Crystal & Case & Method & Remark & ΔΔE_TS (covered − clean, each vs. gas phase) [eV] \\
\hline
reaction N2H4* → 2 NH2* on Ru(0001) precovered with 1.3 dmbd per nm² & 1.59 nm² cell, dmbd: 2,3-dimethylbutadiene & r2SCAN+rVV10//rev-vdW-DF2 & the same calculation in rev-vdW-DF2 missed its lab check on clean surfaces' barriers; the clean surface's cell may differ in width & 0.36 \\
reaction Rh(acac)(cod)* → Rh(acac)* + cod* on Rh(111) precovered with 10.2 H per nm² & 1.57 nm² cell, acac: acetylacetonate, cod: 1,5-cyclooctadiene & r2SCAN+rVV10//rev-vdW-DF2 & the same calculation in rev-vdW-DF2 missed its lab check on clean surfaces' barriers; the clean surface's value is doubtful; only an estimate, as no saddle converged; the slab's lower magnetic state isn't used & 0.96 \\
reaction HI* → H* + I* on Mo(110) precovered with 2.3 (Cp) per nm² & slab cell with a surface area of 1.75 nm² & r2SCAN+rVV10//rev-vdW-DF2 & the same calculation in rev-vdW-DF2 missed its lab check on clean surfaces' barriers; the clean surface was searched harder than the layer; the saddle is mainly another motion than the bond's breaking; the clean surface's cell may differ in width; the clean surface's value is doubtful & 0.07 \\
elementary step RuCl2* → RuCl* + Cl* on RuSi(110) (CsCl structure, Ru/Si termination) precovered with 14.4 Si nm⁻² & slab cell with a surface area of 0.97 nm² & optB88-vdW//rev-vdW-DF2 & the same calculation in rev-vdW-DF2 missed its lab check on clean surfaces' barriers; the saddle has no imaginary mode on a rigid slab; a lower path, on which other bonds change too, may exist & -1.41 \\
hydrogen loss from adsorbed HCOOH (HCOOH* → COOH* + H*) on the Ir(211) slab carrying 1.6 preadsorbed C5H4Me groups per nm² & slab cell with a surface area of 1.82 nm² & optB88-vdW//rev-vdW-DF2 & the same calculation in rev-vdW-DF2 missed its lab check on clean surfaces' barriers; the clean surface's cell may differ in width; the clean surface's value is doubtful & 0.06 \\
adsorbed Si3H8 reacting with adsorbed I to give adsorbed SiH3SiH2SiH2 plus adsorbed HI on the Si-terminated (110) surface of Mo3Si precovered with 5.9 I per nm² & slab cell with a surface area of 1.35 nm² & r2SCAN+rVV10//rev-vdW-DF2 & the same calculation in rev-vdW-DF2 missed its lab check on clean surfaces' barriers; the layer rearranges into a higher form than its reference, and a lower one may exist; it binds differently on the clean surface & 4.09 \\
SiH3CH3(ads) → SiH2CH3(ads) + H(ads) on Si-terminated tetragonal MoSi2(112), (CH3)3CN-precovered at 2.4 nm⁻² & slab cell with a surface area of 1.65 nm² & rev-vdW-DF2 & this method missed its lab check on clean surfaces' barriers; the clean surface's cell may differ in width; it binds differently on the clean surface & 0.84 \\
reaction SiH3CH3* → SiH2CH3* + H* on Si-terminated CoSi2(111) precovered with 3.4 acac per nm² & 1.49 nm² cell, acac: acetylacetonate & optB88-vdW//rev-vdW-DF2 & the same calculation in rev-vdW-DF2 missed its lab check on clean surfaces' barriers; the layer has a lower arrangement that the search missed; the clean surface's cell may differ in width & 0.82 \\
the reaction SiH3CH3* → CH3* + SiH3* on Si-terminated NiSi2(111) precovered with 15.6 Ni per nm² & 1.15 nm² cell & rev-vdW-DF2 & this method missed its lab check on clean surfaces' barriers; it binds differently on the clean surface & -2.15 \\
Al(CH3)3* → Al(CH3)2* + CH3* on the (110) face of RhAl, Al/Rh-terminated, with 5.9 Cl nm⁻² preadsorbed & slab cell with a surface area of 1.01 nm² & rev-vdW-DF2 & this method missed its lab check on clean surfaces' barriers; the layer rearranges into a higher form than its reference, and a lower one may exist; the clean surface's value is doubtful & 0.78 \\
the reaction SiH4* → SiH3* + H* on Si-terminated tetragonal WSi2(112) precovered with 6.4 Br per nm² & 1.24 nm² cell & RPBE//rev-vdW-DF2 & the layer has a lower arrangement that the search missed; the surface itself rearranges; it binds differently on the clean surface & 0.89 \\
reaction Ni(acac)2* → Ni(CH3C(O)CHC(CH2)O)(acac)* + H* on Ni/Si-terminated NiSi(111) precovered with 2.6 N(CH3)2 per nm² & 1.54 nm² cell, acac: acetylacetonate & rev-vdW-DF2 & this method missed its lab check on clean surfaces' barriers; a lower path, on which other bonds change too, may exist; only an estimate, as no saddle converged; it binds differently on the clean surface & 2.60 \\